Simulation summary

underdense amorphous InGaZnO4 of density 4.75 g/cm³, O atom (bonded to 1 In and 2 Zn; 3.49 Å from the defect) at interstitial H (charge -1; as a hydroxyl; nearest metals Ga at 2.4 Å, In at 2.5 Å, In at 2.6 Å, In at 2.8 Å and Ga at 3.0 Å) | LAK on r2SCAN geometries (remark: such values missed their lab check; a learned potential made the glass; it may ionize in a larger cell; metals trap two of the electrons, and in HSE06 such forms are almost never as stable as charge +1) | ¹⁷O QCC (C_Q): 5.29 MHz
amorphous oxide with a metal composition of In:Ga:Zn = 1:1:2, O atom (bonded to 1 In, 1 Ga and 1 Zn; 3.41 Å from the defect) at an O vacancy (charge +2; the missing O was bonded to 2 In and 2 Zn; nearest metals In at 2.0 Å, Zn at 2.4 Å, In at 2.5 Å, Zn at 3.2 Å and Zn at 3.3 Å) | LAK on r2SCAN geometries (remark: such values missed their lab check; a learned potential made the glass; includes a lasting rearrangement of the glass) | ¹⁷O QCC (C_Q): 5.26 MHz
amorphous In-Ga-Zn oxide (In:Ga:Zn = 2:2:1), O atom (bonded to 1 In and 2 Ga; 3.76 Å from the defect) at interstitial H (charge +1; as a hydroxyl; nearest metals Ga at 2.4 Å, In at 2.5 Å, Zn at 2.8 Å, Ga at 2.9 Å and In at 3.4 Å) | r²SCAN (remark: such values missed their lab check; a learned potential made the glass) | ¹⁷O QCC (C_Q): 6.67 MHz | quadrupolar asymmetry: 0.44